Simulation summary

| formula | system | functional | remark | result |
|---|---|---|---|---|
| bare TiN(100) slab | reaction [C2H5O]* + MoO2Cl2 → Cl* + [C2H5O]MoO2Cl at a full inhibitor layer of ethanol (bound by EtOH → C2H5O* + ½ H2; 6.7 per nm²), less one molecule per cell,, at a gas pressure of 10 Pa, in a 1.78 nm² simulation cell | transition-state theory on rev-vdW-DF2//r²SCAN+rVV10 | not checked against measurements; no saddle was found; the products lie above the transition state; with estimated vibrations | base-10 logarithm of the reactive sticking coefficient, 400 °C -0.2 |
| vapor-phase conversion of SiH3N(CH3)2 and SiH2Cl2 into SiH3Cl and SiH2ClN(CH3)2 by exchange of ligands | - | ωB97X-D3(BJ) | - | Si-Cl distance (new bond, first product) 2.05 Å; Mayer bond order (MBO) of the newly formed Si–Cl bond in the first product 1.13; Hirshfeld partial charge on the Si atom of the first product 0.34 e; new Si–N bond length in the second product 1.70 Å; Mayer bond order (MBO) of the newly formed Si–N bond in the second product 1.21; Hirshfeld atomic charge of Si in the second reaction product 0.36 e |
| Si(100)-(2×1), with one F on each dimer atom | etch step (*Ge)(*Si)SiF2 → the surface without it + SiF2(g) (SiF2 leaving; once the site has reacted with 1 F2; Ge in place of one of the site's Si neighbours), 1.18 nm² cell | RPBE//r²SCAN+rVV10 | not checked against measurements | reaction energy to the adsorbed products, before desorption 1.87 eV |
| a-InGaZnO4 (cooling rate 3 K/ps) | Ga atom (bonded to 4 O; 2.10 Å from the defect) at an O vacancy holding one H (charge +1; as H on metal; the missing O was bonded to 1 In, 1 Ga and 1 Zn; nearest metals In at 1.7 Å, Ga at 2.1 Å, Zn at 2.2 Å, Zn at 2.8 Å and Ga at 3.0 Å) | HSE06 on r²SCAN geometries | such values missed their lab check; a learned potential made the glass | ⁷¹Ga NMR quadrupolar coupling parameter C_Q -17.2 MHz |